Compound & Case & Functional & Remark & Initial-state O 1s binding-energy shift (relative to its element's mean in the defect-free film) [eV] & Initial-state O 1s binding-energy shift (relative to the same atom without the defect) [eV] \\
\hline
low-density non-crystalline InGaZnO4 (mass density 5.24 g/cm³) & O atom (bonded to 1 In, 1 Ga and 1 Zn; 2.93 Å from the defect) at an O vacancy holding two H (charge +2; as one H on metal and a hydroxyl; the missing O was bonded to 1 In, 1 Ga and 1 Zn; nearest metals Ga at 1.6 Å, Zn at 2.0 Å, Zn at 3.0 Å, In at 3.0 Å and In at 3.6 Å) & r²SCAN & not checked against measurements; a learned potential made the glass; without the cell's charged background, about 0.2 eV higher per unit of positive charge; with the core hole its sign may differ & 0.00 & 0.16 \\